Computed values

With r²SCAN, we obtain for bismuth on an osmium site at an I2-type (0001) stacking fault in Os in P63/mmc, hexagonal (remark: this method missed its lab check; the reference site may not be converged) a change in the fault energy per 1% of sites (estimated for a dilute random solution) of -70.9 mJ/m².